Computed values

PBEsol with spin-orbit coupling run on monolayer AlGaSe₂Te in the α-In₂Se₃ structure (bottom to top: Se-Al-Te-Ga-Se), reversed form, fourfold metal above, in the cell of the polar form with fourfold metal below (remark: not checked against measurements; the polar form is unstable) finished: valence band maximum relative to the vacuum above (at 0.04 of the way from Γ to K) = -3.995 eV, conduction band minimum relative to the vacuum above (at 0.04 of the way from Γ to K) = -3.967 eV
DFT (r2SCAN) run on magnesium diffusion along the Σ5 (310)[001] symmetric tilt grain boundary in fcc rhodium (remark: this method missed its lab check) finished: migration barrier of the pair of substitutional Mg and a vacancy on Rh sites (along [1-30]) = 1.34 eV, migration barrier of the Mg interstitial or interstitialcy (along [1-30]) = 0.94 eV
r2SCAN ΔSCF on r2SCAN+rVV10 geometries run on Si(100)-(2×1), with one F on each dimer atom, N atom (in C2H6N; bonded to 2 C, and to Si of the surface) of reacted ZrCp(NMe2)3 (split into C9H17FN2Zr (with F from the slab, on F) and C2H6N (on Si)), coverage 0.85 per nm² (remark: its lab check passed, but had no case like this; other products may be lower) finished: core-level N 1s binding energy (from the vacuum level of the adsorbate-free surface, calibrated to one measured line) = 404.00 eV
r2SCAN molecular dynamics run on clean MgO(100) surface, one impact of a neutral 25 eV Ar atom, incident along the normal, aimed at a point 0.1 Å from the middle of the widest gap between the top atoms, on a line that passes 1.40 Å from O at the top and 1.45 Å from Mg at the top, slab at 0 K (remark: the total energy wasn't well conserved; one trajectory, not a mean) finished: greatest recoil energy of any of the slab's Mg atoms = 3.24 eV, greatest recoil energy of any of the slab's O atoms = 2.92 eV
rev-vdW-DF2//r2SCAN+rVV10 run on β-ZrF₄(100) slab with one ZrF₄ unit added, reaction Zr* + 4 F* + 2 CH3COOH(g) → ZrF2(CH3COO)2(g) + 2 HF(g) at the added Zr atom (originally bonded to 6 F), surface area of 1.54 nm² per cell (remark: r2SCAN+rVV10 missed its lab check on which materials etch) finished: overall reaction energy per atom removed = 1.65 eV
rev-vdW-DF2 run on surface reaction C5H5* → cyclo[CCHCHCHCH]* + H* over Cu(111) (remark: this method missed its lab check) finished: activation barrier from the adsorbed reactant = 1.86 eV
harmonic transition-state theory on rev-vdW-DF2 run on reaction Ru(cymene)(chd)* → Ru(cyclo[CH2CHCHCHCHCH])(cymene)* + H* on Ru(10-15) precovered with 5.9 O per nm², 1.69 nm² cell, chd: 1,3-cyclohexadiene, cymene: p-cymene (remark: this method missed its lab check on clean surfaces' barriers; the layer rearranges into a higher form than its reference, and a lower one may exist; an adsorbate's ring lies on the surface, and has nearly left its metal; an adsorbed state may be short-lived; it may split as it lands; the barrier may be far too high, as the path may not begin at the reactant's lowest pose; the search may have missed a lower arrangement of the layer; may be too fast, as any rise to the separated fragments isn't counted) finished: log10 of the forward rate constant in s⁻¹ (200 °C) = 7.5, log10 of the forward rate constant in s⁻¹ (300 °C) = 8.6, log10 of the forward rate constant in s⁻¹ (400 °C) = 9.4
binary-encounter-Bethe (BEB) theory on G0W0 levels//ωB97X-D3(BJ) run on gaseous RuBr2(CO), name: dibromo(carbonyl)ruthenium (remark: not checked against measurements) finished: total electron-impact ionization cross section at 70 eV = 17.0 Å², total electron-impact ionization cross section at 100 eV = 16.3 Å², total electron-impact ionization cross section at 200 eV = 12.8 Å², total electron-impact ionization cross section at 500 eV = 7.53 Å², total electron-impact ionization cross section at 1000 eV = 4.56 Å²
DFT (r2SCAN) run on amorphous InZnO_x (In/Zn = 5/1), Zn atom (bonded to 4 O; 3.91 Å from the defect) at an O vacancy holding two H (charge +2; as one H on metal and a hydroxyl; the missing O was bonded to 3 In; nearest metals In at 2.0 Å, In at 2.3 Å, In at 2.7 Å, Zn at 2.8 Å and In at 3.5 Å) (remark: not checked against measurements; a learned potential made the glass; without the cell's charged background, about 0.2 eV higher per unit of positive charge; with the core hole its sign may differ) finished: initial-state Zn 1s binding-energy shift (relative to its element's mean in the defect-free film) = -0.33 eV, initial-state Zn 1s binding-energy shift (relative to the same atom without the defect) = 0.12 eV
r2SCAN with semicore states run on amorphous In2O3, O atom (bonded to 4 In at 2.10 to 2.20 Å), defect-free, quenched sample 6 (remark: such values missed their lab check; a learned potential made the glass) finished: quadrupole coupling C_Q of ¹⁷O = -1.47 MHz
PBEsol on HSE06 geometries run on m-HfO₂(001)/a-SiO₂ heterostructure, O vacancy (charge +2; 1.9 Å into the amorphous SiO2 from the interface; nearest its centre are O at 2.3 Å, O at 2.6 Å and Si at 2.6 Å) in a stack (remark: atoms' shifts narrowly missed their lab check; one small model of the interface; includes a wider rearrangement of the stack) finished: initial-state O 1s binding-energy shift caused by the defect (one atom 3.9 Å from the defect's centre) = 0.17 eV, initial-state Si 2p binding-energy shift caused by the defect (one atom 3.9 Å from the defect's centre) = 0.67 eV, initial-state Si 2p binding-energy shift caused by the defect (one atom 4.0 Å from the defect's centre) = 0.60 eV, initial-state O 1s binding-energy shift caused by the defect (one atom 4.1 Å from the defect's centre) = 0.28 eV, initial-state Si 2p binding-energy shift caused by the defect (one atom 4.2 Å from the defect's centre) = 0.48 eV
DFT (r2SCAN) run on CaF2 (space group Fm-3m), La on Ca's site next to Na on Ca's site, charge 0 finished: Bader charge of F (mean over 2 atoms 1.4 Å from the defect's centre) = -0.82 e, Bader charge of F (mean over 3 atoms 3.0 Å from the defect's centre) = -0.84 e, Bader charge of F (mean over 5 atoms 3.1 Å from the defect's centre) = -0.83 e, Bader charge of F (mean over 2 atoms 4.1 Å from the defect's centre) = -0.84 e, Bader charge of F (mean over 2 atoms 4.2 Å from the defect's centre) = -0.84 e
PBEsol ΔSCF on r2SCAN+rVV10 geometries run on clean (001)-oriented monoclinic HfO₂ surface, surface Hf atom (bonded to 6 O, and to F of the adsorbate; 1.1 Å below the adsorbate-free surface's top heavy atom) beside reacted MoF6 (split into F4Mo (on Hf and O) and 2 × F (on Hf)), surface concentration Γ = 0.95 nm⁻² (remark: its lab check passed, but had no case like this; the surface is metastable, as it has a lower form; its calibration, in a metal, may not carry over; other products may be lower; less sure for a transition metal in a compound) finished: core-level Hf 4f7/2 binding energy (from the vacuum level of the adsorbate-free surface, calibrated to one measured line) = 21.75 eV
r2SCAN with HSE06 band edges run on InAlP2 (space group P-4m2), Cl on P's site, in the growth that favours it most, with chemical potentials relative to the elements of -2.17 eV for Cl and -0.76 eV for P (remark: not checked against measurements) finished: formation energy with Fermi level at valence band top (charge +2) = -0.19 eV, formation energy with Fermi level at valence band top (charge 0) = 2.33 eV, formation energy with Fermi level in mid gap = 2.07 eV
DFT-PBEsol run on niobium metal (Nb) (space group Im3̄m), substitutional Sc on the Nb site at the 1/2⟨111⟩ screw dislocation, 1/2⟨111⟩ dislocation, line along ⟨111⟩, one defect every 8.5 Å along the dislocation finished: distance from Sc to its nearest atom (in the bulk) = 2.89 Å, Löwdin charge of Sc (in the bulk) = 0.32 e
r2SCAN+rVV10 run on YF3(010) with one added YF3 unit, reaction Y(CH3)* + F* + Al(CH3)3(g) → Y(CH3)2* + AlF(CH3)2(g) at the added Y atom (originally bonded to 6 F), 1.66 nm² cell (remark: not checked against measurements) finished: reaction energy of the ligand's uptake = 0.89 eV
transition-state theory with Eckart tunneling on ωB97M-V//ωB97X-D3(BJ) run on gas-phase conversion of SiBr₄ to SiBr₃OOH via protonolysis by H₂O₂ with release of HBr (remark: this method missed its lab check on rates) finished: log10 of the reaction probability per collision (100 °C, high-pressure limit) = -17.4, log10 of the reaction probability per collision (200 °C, high-pressure limit) = -14.7, log10 of the reaction probability per collision (300 °C, high-pressure limit) = -13.0, log10 of the reaction probability per collision (400 °C, high-pressure limit) = -11.7
r2SCAN+rVV10 run on wurtzite polymorph of Zn₀.₆₇Mg₀.₃₃O missing 4.17% of its lattice oxygen with the resulting vacancies uncompensated, stress-free, single Zn₃₂Mg₁₆O₄₆ special quasirandom structure, lowest-barrier path found without constraints for polarization reversal in 48 formula units (remark: the saddle is unconfirmed) finished: volume per cation site (at the transition state) = 21.94 Å³, c/a ratio (at the transition state) = 1.272, calculated band gap (at the transition state) = 1.66 eV
r2SCAN+rVV10 run on Pca2₁ HfO₂ with 6.25% Gd on cation sites, compensated by vacancies on 1.56% of O sites, (001) film, 0% biaxial strain, Hf₃₀Gd₂O₆₃ SQS cell, homogeneous polarization switching via Pbcm with O crossing the cation planes finished: mean travel of the anions relative to the cations = 0.700 Å, effective charge of an anion over its travel = -2.04 e
LAK on r2SCAN geometries run on amorphous GaZnO_x (Ga/Zn = 1/5), O atom (bonded to 1 Ga and 3 Zn; 2.76 Å from the defect) at interstitial H (charge -1; as a hydroxyl; nearest metals Zn at 2.3 Å, Zn at 2.3 Å, Ga at 2.4 Å, Zn at 2.4 Å and Zn at 2.6 Å) (remark: such values missed their lab check; a learned potential made the glass; it may ionize in a larger cell; metals trap two of the electrons, and in HSE06 such forms are almost never as stable as charge +1) finished: quadrupole coupling C_Q of ¹⁷O = -2.08 MHz
DFT-PBEsol run on niobium mononitride (NbN) (space group Fm3̄m), [100] tensile test at a constant confining pressure of 4 GPa, other stresses relaxed, stress and strain measured from the hydrostatically compressed state (remark: in r2SCAN the structure is unstable, or nearly so, even before it's strained) finished: true tensile stress (at 1% tensile strain) = 6.82 GPa, true tensile stress (at 2.5% tensile strain) = 15.0 GPa, true tensile stress (at 5% tensile strain) = 24.9 GPa, true tensile stress (at 7.5% tensile strain) = 30.5 GPa, true tensile stress (at 10% tensile strain) = 33.7 GPa, true tensile stress (at 12.5% tensile strain) = 34.8 GPa
TASK run on interstitial H near the interface of pseudomorphic Si on Si0.75Ge0.25(001), 2.7 Å into the Si0.75Ge0.25 from interface 1, bonded to 2 Si at charge +1, bonded to 1 Si at charge -1 (remark: one site in one model; shallow levels aren't counted) finished: stable charge with the Fermi level at the VBM of Si0.75Ge0.25 = 1 e, stable charge with the Fermi level at the CBM of Si0.75Ge0.25 = -1 e
PBEsol on r2SCAN geometries run on WS2, recoiling S atom, 2H polytype, bonded to 3 W, 150-atom cell at 0 K, at r2SCAN+rVV10's lattice, kicked about 3° off [000-1], 128° from pointing at a bonded neighbour, on a line that passes 0.2 Å from the W atom 4.7 Å ahead, one trajectory after a recoil of 9.09 eV (remark: not checked against measurements) finished: energy stored in the relaxed damage = 6.11 eV
rev-vdW-DF2 run on the reaction CH2* → CH* + H* on Al/Ru-terminated RuAl(110) (remark: not checked against measurements) finished: reaction energy (each species adsorbed separately) = -0.67 eV